Simulation summary

The band of the symmetric C-H stretch of CH3 bonded to C (mixed with the symmetric C-H stretch of CH2 bonded to C and N; 2 modes per cell) at the reacting site after the step O-H* + SiMe3(NEt2) → O-SiMe2(NEt2)* + CH4 on α-cristobalite SiO2(101) with 4.9 single silanols per nm² (1.6 nm² cell) was studied in DFT (PBEsol) (remark: not checked against measurements; the product may have lower forms; rough, from few k-points), where its IR intensity per cell summed over both in-plane directions equals 5.9 km/mol.